Calculated properties

compound, case, functional, remark, result
pristine (101̄0) face of AlN, "ordered monolayer of the phosphonic acid C11H25O4P (R-PO(OH)2 → RPO3H* + H*, R = 11-hydroxyundecyl, H* on a surface anion)", r2SCAN+rVV10 on rev-vdW-DF2 geometries, "not checked against measurements; a small difference, which magnifies errors; at one density or more, protons moved, so the layer isn't quite the equation's product", "incremental reaction energy per added molecule (2.59 → 3.24 nm⁻², negative if exothermic) -7.5 eV"
pristine (110) face of RuAl, "ordered monolayer of the alkyne C10H18 (R-C≡CH → RCC* + ½ H2, R = octyl)", r2SCAN+rVV10 on rev-vdW-DF2 geometries, "not checked against measurements; r2SCAN+rVV10's magnetism here may be an artefact; a small difference, which magnifies errors", "incremental reaction energy per added molecule (3.19 → 3.99 nm⁻², negative if exothermic) -4.0 eV; incremental reaction energy per added molecule (3.99 → 5.32 nm⁻², negative if exothermic) -2.3 eV"
"hexagonal La₂O₃, clean (0001) surface", "ordered monolayer of the phosphonic acid C6H7O3P (R-PO(OH)2 → RPO3H* + H*, R = phenyl, H* on a surface anion)", BEEF-vdW on rev-vdW-DF2 geometries, "not checked against measurements; a small difference, which magnifies errors; at one density or more, protons moved, so the layer isn't quite the equation's product; at one density or more, includes a rearrangement of the surface", "incremental reaction energy per added molecule (2.99 → 3.74 nm⁻², negative if exothermic) -2.6 eV; incremental reaction energy per added molecule (3.74 → 4.99 nm⁻², negative if exothermic) 1.3 eV"
pristine α-Al₂O₃(11̄02), "ordered monolayer of the thiol C6H6S (R-SH → RS* + H*, R = phenyl, H* on a surface anion)", optB88-vdW on rev-vdW-DF2 geometries, "not checked against measurements; a small difference, which magnifies errors", "incremental reaction energy per added molecule (2.74 → 4.11 nm⁻², negative if exothermic) -1.2 eV"
clean Pt(111), "ordered monolayer of the phosphonic acid C8H19O3P (R-PO(OH)2 → RPO3* + H2, R = octyl)", r2SCAN+rVV10 on rev-vdW-DF2 geometries, "not checked against measurements; a small difference, which magnifies errors", "incremental reaction energy per added molecule (3.75 → 4.28 nm⁻², negative if exothermic) -1.2 eV; incremental reaction energy per added molecule (4.28 → 5.00 nm⁻², negative if exothermic) -0.5 eV"
clean Al(111), "ordered monolayer of the thiol C6HF5S (R-SH → RS* + ½ H2, R = pentafluorophenyl)", BEEF-vdW on rev-vdW-DF2 geometries, "not checked against measurements; a thicker slab binds a little more weakly; a small difference, which magnifies errors", "incremental reaction energy per added molecule (2.90 → 3.63 nm⁻², negative if exothermic) -1.0 eV; incremental reaction energy per added molecule (3.63 → 4.15 nm⁻², negative if exothermic) -0.3 eV"
"hydroxylated rutile SnO2(110), with 4.7 terminal OH and 4.7 bridging OH per nm²", "ordered monolayer of the silanetriol C6H8O3Si (O-H* + R-Si(OH)3 → O-Si(OH)2R* + H2O, R = phenyl)", BEEF-vdW on rev-vdW-DF2 geometries, "not checked against measurements; sensitive to the slab's thickness; the silanes aren't cross-linked; a small difference, which magnifies errors; at one density or more, includes a rearrangement of the surface", "incremental reaction energy per added molecule (3.11 → 4.66 nm⁻², negative if exothermic) 1.2 eV"
pristine (100) face of MgO, "ordered monolayer of the phosphonic acid C4H11O3P (R-PO(OH)2 → RPO3H* + H*, R = butyl, H* on a surface anion)", BEEF-vdW on rev-vdW-DF2 geometries, "not checked against measurements; a small difference, which magnifies errors", "incremental reaction energy per added molecule (3.25 → 3.79 nm⁻², negative if exothermic) -0.4 eV"
"bare tetragonal W2N(001), of the β-Mo2N type", "ordered monolayer of the thiol C4H10S (R-SH → RS* + ½ H2, R = butyl)", rev-vdW-DF2, "not checked against measurements; the uncoated surface has a lower, rebuilt form; a small difference, which magnifies errors", "incremental reaction energy per added molecule (3.64 → 5.46 nm⁻², negative if exothermic) -2.5 eV"
adsorbate-free rutile-type GeO₂(110), "ordered monolayer of the phosphonic acid C8H19O3P (R-PO(OH)2 → RPO3H* + H*, R = octyl, H* on a surface anion)", r2SCAN+rVV10 on rev-vdW-DF2 geometries, "not checked against measurements; sensitive to the slab's thickness; a small difference, which magnifies errors; at one density or more, not every molecule is bonded to the surface; at one density or more, a proton has passed between the heads, so the equation gives their average form", "incremental reaction energy per added molecule (3.74 → 4.20 nm⁻², negative if exothermic) -1.7 eV"